DFT results

Q: What does hybrid DFT (HSE06) give for cubic PW (space group Fm$\bar{3}$m)?
A: The theoretical band gap is 0.00 eV.
As measured, PW (B31, Pnma) has a band gap of 0 eV (a metal, no gap).

Q: What does HSE12s give for monoclinic AlS$_2$Sc$_4$Se (space group P2/m)?
A: The theoretical band gap is 0.00 eV.

Q: What does DFT (r2SCAN) give for Ba2SrCu3As3 (space group R32) (R32 order with 42% unlike pairs)?
A: The theoretical band gap is 0.00 eV.

Q: What does MS-B86bl give for PtPd2Tl (space group P4/mmm) (+1.6% biaxial strain in the (001) plane, other dimensions held)?
A: The theoretical band gap is 0.00 eV.